DFT-PBEsol predicts that the (110) surface plane of Co-Ni-Al compound CoNi4Al5 (space group P4/mmm) (4.0 Å thick film) has a density of states within about 0.2 eV of the Fermi level of 0.849 states/eV per atom. DFT-r2SCAN predicts that the (010) surface plane of titanium tantalum silicide TiTaSi4 (space group Amm2) (5.3 Å thick film) has a surface energy of 2.04 J/m². DFT-PBE predicts that the La-Pd-Pt compound LaPdPt4 (space group Cmmm) has a calculated band gap of 0.00 eV. DFT-PBE gives the (010) surface of LiBeBO3 (space group P-1) (11.9 Å film) an ionization potential of 5.67 eV.